Simulation summary

## cobalt monoaluminide (Pm-3m), suspended (110)-oriented film, 0.4 nm in thickness,, 2 atomic layers
r2SCAN on rescaled PBEsol geometries results
remark: functionals differ widely on its moments
max. site magnetic moment: 1.33 Bohr magnetons
minimum local magnetic moment (negative if antiparallel to the largest): -0.03 Bohr magnetons
net magnetic moment per 4-atom cell (sum of atomic moments): 2.60 Bohr magnetons

## Cu (Fm-3m), adsorbed atomic Se on the (111) surface, unreconstructed, with the A step (close-packed, with a square microfacet), on the vicinal (557) surface with terraces 12.4 Å wide, one Se per 7.6 Å of step, with Se at the step, in an hcp hollow, bonded to 2 Cu of the step's edge and 1 Cu of the terrace
PBEsol results
remark: not checked against measurements; on a coarse k-mesh; may be a saddle
energy above the most favorable binding site at the step: 0.40 eV

## CH3C(C)CH adsorbed on Al-terminated γ-TiAl(110)
rev-vdW-DF2 results
net charge of the adsorbed species by Bader analysis: -2.67 e
ΔΦ (after minus before adsorption) at one adsorbate per 1.37 nm²: -0.30 eV
maximum harmonic vibrational wavenumber of the adsorbate: 3026 cm⁻¹

## amorphous HfO2 with 6.7 OH per nm², H2 adsorbed on a full inhibitor layer of (dimethylamino)trimethylsilane (bound by SiMe3(NMe2) + H* → SiC3H9* + C2H7N; 2.5 per nm²), 1.19 nm² cell
r2SCAN+rVV10 results
remark: one patch of a glass that a learned potential made
shortest H–O distance between the molecule and the surface (H in the molecule, O in the surface): 2.48 Å
Bader charge of the adsorbate: -0.01 e

## Ti solute at the (10-11)[1-210] symmetrical tilt grain boundary in hcp Ru, one solute atom per 0.66 nm²
PBEsol results
remark: only its sign in r2SCAN was checked against measurements
Rice-Wang embrittlement energy per solute atom, signed negative for embrittlers and positive for cohesion enhancers, solute at its lowest-energy site on either fracture surface: -0.25 eV

## Ge7 Ir3 (Im-3m), r2SCAN structure
PBEsol + Boltzmann transport with a constant relaxation time results
remark: the same calculation in r2SCAN missed its lab check on Hall coefficients for a constant mean free path
ordinary Hall coefficient for ωcτ ≪ 1 at 295 K (RH < 0 for electrons): 66.8 ×10⁻¹⁰ m³/C

## wet-etch step in which aqueous HF2⁻ breaks the Si-O bond of SiH(OH)2-OSiH3 (a cluster representing HSQ), 3 further explicit waters, etchant at 1 mol/L, associative path
B3LYP-D4/C-PCM results
remark: this method missed its lab check
Gibbs free energy rise ΔG (25 °C, between the two barrier-defining points of ωB97M-V): 48.5 kJ/mol

## amorphous MoO3 with 4.1 × 10¹⁴ OH/cm² (model of Mo native oxide), reaction OH* + BuPO3H2 → O2P(OH)Bu* + H2O (BuPO3H2 = butylphosphonic acid), 1.46 nm² cell
r2SCAN+rVV10 results
remark: not checked against measurements; one patch of a glass that a learned potential made; the path is probably at a poor site
ΔE_rxn (separated reactants → adsorbed products): -1.46 eV
ΔEr for non-interacting reactants going to non-interacting products: -0.24 eV
product desorption energy: 1.22 eV

## H transfer from adsorbed SiH2 to the Si/Ti-terminated C54-TiSi2(131) surface (unit cell with a < b < c) to give SiH* and H*
r2SCAN+rVV10//rev-vdW-DF2 results
remark: the same calculation in rev-vdW-DF2 missed its lab check
forward activation barrier from the adsorbed reactant: 0.35 eV

## HCHO* dissociation to CH2* + O* on the NiAl(110) surface exposing both Al and Ni
r2SCAN+rVV10//rev-vdW-DF2 results
remark: the same calculation in rev-vdW-DF2 missed its lab check
forward activation barrier from the adsorbed reactant: 0.65 eV
apparent activation energy relative to the gas-phase reactant: -0.75 eV

## the first transition state in the aqueous cleavage of the Si-O bond of SiF2-O in the ring SiF2O(SiH2O)3 (a cluster model of SiO2) by HF with H3O⁺, 3 further explicit waters, etchant at 1 mol/L, its parts already together, associative path; at this point: Si-F forms and H transfer
B3LYP-D4/C-PCM results
Si(central)–O(leaving) bond length: 1.618 Å
absolute value of the imaginary frequency: 176 cm⁻¹
Si-F distance (forming bond): 2.193 Å
angle of the bond being formed to the leaving-group bond: 83 deg

## stepped 4H-SiC(000-1) surface with bilayer steps, H-terminated except at the reaction site, reaction SiH2Cl2(g) → SiH2Cl* + Cl* (dissociative adsorption; SiH2Cl goes to the C atom and Cl to the Si atom) at an atom of a step's edge and a top atom bonded to it (bare Si and bare C), 2.62 nm² cell
r2SCAN+rVV10 results
remark: this method missed its lab check on barriers; no saddle was found; the barrier from the intact adsorbed state is unknown
Ea from the start of the path: 0.00 eV

## gas-phase DEA reaction CH2ClBr + e⁻ → CH2Br⁻ + Cl
r2SCAN-D4//ωB97X-D3(BJ) results
remark: not checked against measurements
thermodynamic threshold energy at 0 K: 2.52 eV

## elementary step *NH → *H + *N on the Si-terminated (10-12) surface of TaSi2
harmonic transition-state theory on RPBE//rev-vdW-DF2 results
remark: the surface itself rearranges
200 °C forward rate constant, log10(k/s⁻¹): -1.3
300 °C forward rate constant, log10(k/s⁻¹): 1.3
400 °C forward rate constant, log10(k/s⁻¹): 3.1
log10 kb (s⁻¹ per site, unit coverages) at 300 °C: 2.9

## zirconium(III) nitride (Fm-3m), vacancy-mediated migration of Zn, on N's site, paired with a vacancy of N
PBEsol on r2SCAN geometries results
remark: not checked against measurements; activation energies built on it missed their lab check
activation energy for migration in three dimensions: 3.06 eV
highest transition-state energy among the impurity hops, referenced to the ground-state impurity–vacancy complex: 3.03 eV

## pristine W(110), reaction C4H10N* → C4H9N + H* at a full inhibitor layer of butylamine (bound by BuNH2 → C4H10N* + ½ H2; 6.1 per nm²), 1.48 nm² cell
transition-state theory on optB88-vdW//r2SCAN+rVV10 results
remark: r2SCAN+rVV10 missed its lab check on layers' densities and losses; the loss may only thin the layer
lg(r_net / s⁻¹) per site, competing pathways excluded, T = 150 °C: 1.0
lg(r_net / s⁻¹) per site, competing pathways excluded, T = 250 °C: 3.8
lg(r_net / s⁻¹) per site, competing pathways excluded, T = 350 °C: 5.4
lg(r_net / s⁻¹) per site, competing pathways excluded, T = 450 °C: 6.5

## gaseous TaH2F2, name: difluorodihydridotantalum
ωB97M-V//ωB97X-D3(BJ) results
Ta 5d weight in the hole orbital created by vertical ionization: 92 %
contribution from outside the free atoms' occupied shells to the orbital emptied by vertical ionisation: 4 %
RMS radius of the orbital vacated by vertical ionization: 1.3 Å

## In-Ga-Zn oxide (amorphous, 4:1:1 metal atomic ratio), O atom (bonded to 3 In and 1 Ga; 2.41 Å from the defect) at an O vacancy (charge 0; the missing O was bonded to 2 In and 1 Ga; nearest metals In at 1.6 Å, In at 1.8 Å, Ga at 2.8 Å, In at 3.2 Å and In at 3.9 Å)
r2SCAN results
remark: not checked against measurements; a learned potential made the glass; includes a lasting rearrangement of the glass; with the core hole its sign may differ
O 1s BE shift (initial state only) vs. mean O BE of the defect-free film: 0.31 eV
defect-induced initial-state shift in the O 1s binding energy of the same atom: 0.37 eV

## aqueous GeF3-OGe(OH)3 + HCl reaction (Ge–O cleavage, GeO2 cluster model), 3 further explicit waters, etchant at 1 mol/L, its parts already together, an alternative to the lowest path found, associative path
ωB97M-V/C-PCM//B3LYP-D4 results
remark: this method missed its lab check; rough, as a constrained structure stands in for a saddle
largest free energy barrier at 25 °C measured from the reactants or any preceding minimum: 29.1 kJ/mol

## splitting of a free IrH(PF3) molecule into neutral Ir(PF3) and H fragments
ωB97M-V//ωB97X-D3(BJ) results
remark: not checked against measurements; includes a large, rough spin-orbit shift
bond dissociation energy D_0: 2.65 eV

## α-aluminum(III) oxide, Sb(Al), charge -2, Sb relaxed off the site, no free-carrier scattering, 1e20 defects/cm³, averaged over directions
r2SCAN + T-matrix and Boltzmann transport results
remark: this method missed its lab check on dopants that give free carriers; the defect's scattering is probably a little low; may not be converged in the phonon mesh; the change in the bonds probably reaches beyond the atoms calculated
suppression of the phonon thermal conductivity at 300 K: 40 %
excess thermal resistivity at 300 K: 17 m K/kW

## an isolated pair of neutral H and Ta atoms, lowest electronic state found
scalar-relativistic r2SCAN results
energy of the HOMO with the atoms 1.3 Å apart: -3.72 eV
energy of the HOMO with the atoms 1.4 Å apart: -3.78 eV

## wurtzite AlN with Mg on 6.25% of the cation sites and compensating vacancies on 2.08% of the N sites, stress-free, one quasi-random Al45Mg3N47 cell, single domain
LDA results
remark: the same calculation in r2SCAN+rVV10 missed its lab check
piezoelectric coefficient d33: 7.4 pm/V
piezoelectric coefficient d31: -2.9 pm/V
piezoelectric coefficient d15: -3.6 pm/V
d33,f (clamped film, along c): 5.43 pm/V

## elemental silicon, Os(i), charge 0, spin 1, about Td symmetry, nucleus: Si with 4 Si at 2.35 to 2.36 Å, 4.51 Å from the atom with the most spin, mean of 12 alike
HSE06 results
remark: the isotropic part lacks core polarization
eigenvalue of A(²⁹Si) closest to zero: -10.9 MHz
intermediate-magnitude principal value of the ²⁹Si hyperfine tensor: -11.2 MHz
²⁹Si principal hyperfine coupling constant of largest magnitude: -13.7 MHz